Simulation summary

Ni8Al (space group I4/mmm, tetragonal) by PBEsol -> volume per atom 10.6 A^3/atom
NbRuRhAl (space group P4mm, tetragonal), (110)-oriented surface, 6.3 Å film by r2SCAN -> mean nearest-neighbour distance 2.578 angstrom, film thickness measured between the outermost atomic centers 4.619 angstrom, minimum atomic pair distance r_min 2.528 angstrom
CaF2 (space group Pnma, orthorhombic), Gd incorporated on the Ca sublattice (GdCa), 1 in 8 by PBEsol (remark: doubtful) -> net magnetic moment of the simulation cell (spin only) 6.248 μ_B, maximum spin magnetic moment on a single atom 6.254 μ_B
MgZn7O8 (space group I-4m2), Al substituting for Zn (site 2 of 2), 1 in 14 by r2SCAN -> R(589 nm) 3.375 %, n(589 nm) 1.449, imaginary refractive index (589 nm) 0.029, n(193 nm) 1.964, imaginary refractive index (193 nm) 0.391
Ba2Pt3ZnSi4 (space group C222, orthorhombic), Sr incorporated on the Ba sublattice (SrBa), 1 in 6 by PBEsol -> DOS near E_F (about ±0.4 eV) 0.451 states/eV per atom
Zr6SiSb2 (space group P-62m, hexagonal), (10-10)-oriented surface, 6.5 Å film by r2SCAN+SOC -> DOS near E_F (about ±0.2 eV) 0.958 states/eV per atom
Cs4Te3Se3 (space group P1) by PBEsol -> heat of formation -0.83 eV per atom
Y2Ni3 (space group Cmce, orthorhombic), (110)-oriented surface, 6.6 Å film by HSE06 -> calculated band gap 0.00 eV
Pt2ZnGa2, (100) film, about 14 Å thick (on the ordered crystal's own axes), with Al for the outermost Ga by HSE06 -> calculated band gap 0.00 eV
Ga2AlPSb2 (space group Cm, monoclinic) by DD-RSH-CAM -> calculated largest gap near E_F 1.167 eV, calculated E_LUMO − E_HOMO 1.167 eV
Cu5Si (space group Cm, monoclinic), neutral antisite Si on the Cu sublattice (SiCu) (site 3 of 5), 36-atom cell by HISS -> DOS near E_F (about ±0.4 eV) 0.201 states/eV per atom
CeIrSb (space group Pnma, orthorhombic) by MS-B86bl (remark: doubtful: it includes the strain energy of another functional's geometry) -> heat of formation -0.89 eV per atom
VRh (space group P4/mmm), Hf substituting for V, 1 in 16 by PBEsol -> substitutional energy -0.59 eV
MgPtPdAl (space group F-43m), (110) surface, 4.4 Å film by optB88-vdW -> vacuum work function 4.06 eV
CaPd4Ge2 (space group P42/mnm, tetragonal) by PET-OMat-S (machine-learned potential) -> c44 48.94 GPa, VRH Poisson's ratio 0.359, longitudinal sound velocity v_l (polycrystalline) 4.440 km/s, transverse wave speed c_T in a polycrystalline solid 2.080 km/s, θ_D from elastic constants 267.8 K
Ga2AlB3As6 (space group P1, triclinic) by r2SCAN -> lattice parameter a 3.670 angstrom, b-axis length 7.471 angstrom, unit cell dimension c 8.250 angstrom
Ba2CdPoO6 (space group Fm-3m, cubic), P incorporated on the Po sublattice (PPo), 1 in 4 by r2SCAN -> substitutional energy -2.60 eV
TiMo5Al2 (space group P-4m2, tetragonal), Zn incorporated on the Al sublattice (ZnAl), 12.5% Zn by HSE06 -> DOS near E_F (about ±0.4 eV) 0.454 states/eV per atom
Mo2S2SeTe, Br incorporated on the Se sublattice (BrSe) in a sheet, 1 in 6 by r2SCAN (remark: doubtful) -> IP 4.08 eV
Cs2GeF2Cl4 (space group I4/mmm, tetragonal), (100)-oriented surface, 3.5 Å film by PBEsol -> surface energy per unit area 0.14 J m⁻²
Rb2Hg4ScAlTe8 (space group P222, orthorhombic) by vdW-DF2 -> heat of formation -0.52 eV per atom
ZrSeTe (space group Cm, monoclinic), Sb incorporated on the Te sublattice (SbTe) (site 1 of 4), 1 in 12 by r2SCAN+D3(BJ) -> DOS near E_F (about ±0.4 eV) 0.203 states/eV per atom
Pb3S2Se (space group Immm), (010) surface, 12.0 Å film by HSE06 -> mean nearest-neighbour distance 2.743 angstrom, film thickness measured between the outermost atomic centers 9.285 angstrom, minimum atomic pair distance r_min 2.694 angstrom
Ag2HgI4 (space group I-42m, tetragonal), (101)-oriented surface, 11.3 Å film by HSE12s -> IP 6.72 eV
MgTiIrPt (space group I-4m2, tetragonal), (100)-oriented surface, 8.3 Å film by rMS-RPBEl -> vacuum work function 4.31 eV
AlB2-type CrB2, (10-11)-oriented surface, 9.6 Å film by TM -> calculated band gap 0.00 eV; vs experimental value: bulk CrB2 (P6/mmm): band gap = 0 eV (a metal, no gap)
Mg2Hg3S4Se (space group I-4m2, tetragonal) by HSE12 -> calculated band gap 1.70 eV
CsCo3O6 (space group C2/m, monoclinic) by r2SCAN -> minimum atomic pair distance r_min 1.870 angstrom
InGaZnO4 (space group R3m, rhombohedral), Ir incorporated on the Ga sublattice (IrGa), 1 in 4 by PBEsol -> substitutional energy 6.09 eV
Sr3Sn2O7 (space group Cmcm, orthorhombic) by PBEsol -> heat of formation -2.41 eV per atom
MgI2 (space group P3m1, trigonal), freestanding sheet, 1 layer by PBEsol+D3(BJ) -> m_e* 0.84 m₀
Mg3PtGa3Ge2 (space group P-62m), (10-10) surface, 17.5 Å film by r2SCAN+D3(BJ) -> DOS near E_F (about ±0.2 eV) 0.240 states/eV per atom